Crystal & System & Functional & Remark & Result \\
\hline
neutral Na atom interacting with a neutral Au atom in vacuum & pair potential normalized to the Coulomb repulsion of the bare nuclei, lowest electronic state obtained & scalar-relativistic r²SCAN & not checked against measurements & φ(r = 2 Å) -0.000159; φ(r = 2.2 Å) -0.000366 \\
neutral Rh atom interacting with a neutral Cd atom in vacuum & pair potential normalized to the Coulomb repulsion of the bare nuclei, lowest electronic state obtained & scalar-relativistic r²SCAN & not checked against measurements & φ(r = 0.35 Å) 0.0954; φ(r = 0.4 Å) 0.0748; φ(r = 0.45 Å) 0.0604; φ(r = 0.5 Å) 0.0497; φ(r = 0.6 Å) 0.0341; φ(r = 0.7 Å) 0.0228 \\
neutral Y atom interacting with a neutral Ir atom in vacuum & pair potential normalized to the Coulomb repulsion of the bare nuclei, lowest electronic state obtained & scalar-relativistic r²SCAN & not checked against measurements & φ(r = 0.8 Å) 0.0117; φ(r = 0.9 Å) 0.00789; φ(r = 1 Å) 0.00528 \\
neutral In atom interacting with a neutral Ba atom in vacuum & pair potential normalized to the Coulomb repulsion of the bare nuclei, lowest electronic state obtained & scalar-relativistic r²SCAN & not checked against measurements & φ(r = 0.8 Å) 0.0153; φ(r = 0.9 Å) 0.0109; φ(r = 1 Å) 0.00770; φ(r = 1.1 Å) 0.00551; φ(r = 1.2 Å) 0.00401; φ(r = 1.3 Å) 0.00298 \\
an isolated pair of neutral N and Zr atoms & lowest electronic state found, the interaction energy over the bare nuclei's repulsion & scalar-relativistic r²SCAN & not checked against measurements; r2SCAN's free Zr atom has a configuration that isn't the lowest in CCSD(T) & φ(r = 1.4 Å) -0.000938; φ(r = 1.5 Å) -0.00175 \\
neutral Ti atom interacting with a neutral Tl atom in vacuum & pair potential normalized to the Coulomb repulsion of the bare nuclei, lowest electronic state obtained & scalar-relativistic r²SCAN & not checked against measurements & φ(r = 0.3 Å) 0.117; φ(r = 0.35 Å) 0.0912; φ(r = 0.4 Å) 0.0715; φ(r = 0.45 Å) 0.0568; φ(r = 0.5 Å) 0.0459; φ(r = 0.6 Å) 0.0308 \\
an isolated pair of neutral Zn and As atoms & lowest electronic state found, the interaction energy over the bare nuclei's repulsion & scalar-relativistic r²SCAN & not checked against measurements & φ(r = 0.25 Å) 0.177; φ(r = 0.3 Å) 0.140; φ(r = 0.35 Å) 0.108; φ(r = 0.4 Å) 0.0843; φ(r = 0.45 Å) 0.0675; φ(r = 0.5 Å) 0.0549 \\
an isolated pair of neutral N and Sn atoms & lowest electronic state found, the interaction energy over the bare nuclei's repulsion & scalar-relativistic r²SCAN & not checked against measurements & φ(r = 0.15 Å) 0.340; φ(r = 0.2 Å) 0.264; φ(r = 0.25 Å) 0.205; φ(r = 0.3 Å) 0.161; φ(r = 0.35 Å) 0.130; φ(r = 0.4 Å) 0.107 \\
neutral He atom interacting with a neutral Si atom in vacuum & pair potential normalized to the Coulomb repulsion of the bare nuclei, lowest electronic state obtained & scalar-relativistic r²SCAN & not checked against measurements & φ(r = 1.2 Å) 0.0105; φ(r = 1.3 Å) 0.00754; φ(r = 1.4 Å) 0.00557; φ(r = 1.5 Å) 0.00421; φ(r = 1.6 Å) 0.00324; φ(r = 1.8 Å) 0.00198 \\
neutral Si atom interacting with a neutral Cr atom in vacuum & pair potential normalized to the Coulomb repulsion of the bare nuclei, lowest electronic state obtained & scalar-relativistic r²SCAN & not checked against measurements & φ(r = 1 Å) 0.0131; φ(r = 1.1 Å) 0.00899; φ(r = 1.2 Å) 0.00610; φ(r = 1.3 Å) 0.00411; φ(r = 1.4 Å) 0.00272; φ(r = 1.5 Å) 0.00171 \\
neutral Ne atom interacting with a neutral Te atom in vacuum & pair potential normalized to the Coulomb repulsion of the bare nuclei, lowest electronic state obtained & scalar-relativistic r²SCAN & not checked against measurements & φ(r = 1.8 Å) 0.000864; φ(r = 2 Å) 0.000607; φ(r = 2.2 Å) 0.000355; φ(r = 2.4 Å) 0.000195; φ(r = 2.6 Å) 0.000103; φ(r = 2.8 Å) 5.08e-05 \\
an isolated pair of neutral Cr and Lu atoms & lowest electronic state found, the interaction energy over the bare nuclei's repulsion & scalar-relativistic r²SCAN & not checked against measurements & φ(r = 0.3 Å) 0.116; φ(r = 0.35 Å) 0.0896; φ(r = 0.4 Å) 0.0694; φ(r = 0.45 Å) 0.0541; φ(r = 0.5 Å) 0.0427; φ(r = 0.6 Å) 0.0275 \\
neutral Mn atom interacting with a neutral Tl atom in vacuum & pair potential normalized to the Coulomb repulsion of the bare nuclei, lowest electronic state obtained & scalar-relativistic r²SCAN & not checked against measurements; lacks spin-orbit coupling, which matters here & φ(r = 1.6 Å) 0.000855; φ(r = 1.8 Å) 0.000384; φ(r = 2 Å) 0.000149; φ(r = 2.2 Å) 3.57e-05; φ(r = 2.4 Å) -3.98e-05; φ(r = 2.6 Å) -7.74e-05 \\
neutral B atom interacting with a neutral N atom in vacuum & pair potential normalized to the Coulomb repulsion of the bare nuclei, lowest electronic state obtained & scalar-relativistic r²SCAN & not checked against measurements & φ(r = 0.6 Å) 0.0788; φ(r = 0.7 Å) 0.0488; φ(r = 0.8 Å) 0.0261; φ(r = 0.9 Å) 0.0102; φ(r = 1 Å) -0.000455; φ(r = 1.1 Å) -0.00687 \\
an isolated pair of neutral F and Zr atoms & lowest electronic state found, the interaction energy over the bare nuclei's repulsion & scalar-relativistic r²SCAN & not checked against measurements; r2SCAN's free Zr atom has a configuration that isn't the lowest in CCSD(T) & φ(r = 1.4 Å) 0.000112; φ(r = 1.5 Å) -0.000820; φ(r = 1.6 Å) -0.00148 \\
neutral Ti atom interacting with a neutral Br atom in vacuum & pair potential normalized to the Coulomb repulsion of the bare nuclei, lowest electronic state obtained & scalar-relativistic r²SCAN & not checked against measurements; r2SCAN's free Ti atom has a configuration that isn't the lowest in CCSD(T) & φ(r = 0.9 Å) 0.0152; φ(r = 1 Å) 0.0108; φ(r = 1.1 Å) 0.00773; φ(r = 1.2 Å) 0.00556; φ(r = 1.3 Å) 0.00391; φ(r = 1.4 Å) 0.00265 \\